First-principles data

Nb6PtGa [I4/mmm, #139]
functional: DFT (r2SCAN)
per-atom electron population of the occupied Nb(4d) states: 4.2
Nb 4d-band center vs. EF (occupied states): -1.97 eV
per-atom electron population of the occupied Pt(5d) states: 8.8
Pt 5d-band center vs. EF (occupied states): -3.92 eV
per-atom electron population of the occupied Ga(4s) states: 1.1
Ga 4s-band center vs. EF (occupied states): -6.86 eV

Ba2LaFeO5 [P21/c, #14]
functional: r2SCAN+U
per-atom electron population of the occupied Fe(3d) states: 5.8
iron 3d band centre (filled states only, valence band top at zero): -4.77 eV
per-atom electron population of the occupied O(2p) states: 5.1
oxygen 2p band centre (filled states only, valence band top at zero): -1.65 eV

LaNi9Ge2 [I41/amd, #141]
functional: DFT (r2SCAN)
per-atom electron population of the occupied Ge(4s) states: 1.4
Ge 4s-band center vs. EF (occupied states): -9.99 eV
per-atom electron population of the occupied Ge(4p) states: 3.1
Ge 4p-band center vs. EF (occupied states): -4.65 eV

Pd4Si [Fdd2]
functional: DFT (r2SCAN)
per-atom electron population of the occupied Pd(4d) states: 9.3
Pd 4d-band center vs. EF (occupied states): -2.90 eV
per-atom electron population of the occupied Si(3p) states: 2.5
Si 3p-band center vs. EF (occupied states): -4.76 eV

IrBiSb [P21/c, #14]
functional: DFT (r2SCAN)
per-atom electron population of the occupied Sb(5s) states: 1.7
Sb 5s-band center vs. EF (occupied states): -9.79 eV
per-atom electron population of the occupied Sb(5p) states: 3.2
Sb 5p-band center vs. EF (occupied states): -3.75 eV

Pb2VOF6 [C2/c, #15]
functional: r2SCAN+U
per-atom electron population of the occupied O(2p) states: 4.6
oxygen 2p band centre (filled states only, valence band top at zero): -3.45 eV
per-atom electron population of the occupied F(2p) states: 5.6
fluorine 2p band centre (filled states only, valence band top at zero): -4.35 eV

Ta8NbMo2 [C2/m, #12]
functional: DFT (r2SCAN)
per-atom electron population of the occupied Ta(5d) states: 4.0
Ta 5d-band center vs. EF (occupied states): -1.85 eV
per-atom electron population of the occupied Nb(4d) states: 4.4
Nb 4d-band center vs. EF (occupied states): -1.70 eV
per-atom electron population of the occupied Mo(4d) states: 5.4
Mo 4d-band center vs. EF (occupied states): -1.95 eV

Sr2AcBiO6 [P21/c, #14]
functional: DFT (r2SCAN)
per-atom electron population of the occupied Ac(5f) states: 0.5
actinium 5f band centre (filled states only, valence band top at zero): -1.41 eV
per-atom electron population of the occupied O(2p) states: 5.0
oxygen 2p band centre (filled states only, valence band top at zero): -1.44 eV

WCr2Ni9 [P4/mmm, #123]
functional: DFT (r2SCAN)
per-atom electron population of the occupied W(5d) states: 5.1
W 5d-band center vs. EF (occupied states): -4.13 eV
per-atom electron population of the occupied Cr(3d) states: 5.1
Cr 3d-band center vs. EF (occupied states): -2.25 eV
per-atom electron population of the occupied Ni(3d) states: 8.8
Ni 3d-band center vs. EF (occupied states): -2.34 eV

Sc7Pt2S2 [Imm2, #44]
functional: DFT (r2SCAN)
per-atom electron population of the occupied Sc(3d) states: 1.9
Sc 3d-band center vs. EF (occupied states): -2.05 eV
per-atom electron population of the occupied Pt(5d) states: 8.9
Pt 5d-band center vs. EF (occupied states): -4.05 eV
per-atom electron population of the occupied S(3p) states: 4.8
S 3p-band center vs. EF (occupied states): -5.26 eV

LaMgIn [P-62m, #189]
functional: DFT (r2SCAN)
per-atom electron population of the occupied La(5d) states: 2.2
La 5d-band center vs. EF (occupied states): -1.66 eV
per-atom electron population of the occupied La(4f) states: 0.1
La 4f-band center vs. EF (occupied states): -1.03 eV
per-atom electron population of the occupied In(5s) states: 1.3
In 5s-band center vs. EF (occupied states): -5.59 eV

La2TiPt4Sn3 [P-4m2]
functional: DFT (r2SCAN)
per-atom electron population of the occupied La(5d) states: 2.1
La 5d-band center vs. EF (occupied states): -2.31 eV
per-atom electron population of the occupied La(4f) states: 0.2
La 4f-band center vs. EF (occupied states): -1.86 eV
per-atom electron population of the occupied Ti(3d) states: 2.7
Ti 3d-band center vs. EF (occupied states): -1.92 eV